Calculated properties

compound & symmetry & theory & remark & a [Å] & unit cell dimension c [Å] & experiment \\
\hline
rhombohedral SbI3 & R-3, no. 148 & BLYP & it relaxed far from the starting structure & 8.475 & 35.816 & a = 7.485, c = 20.93 Å (trigonal (red), AsI3 type, 298 K, X-ray powder diffraction) \\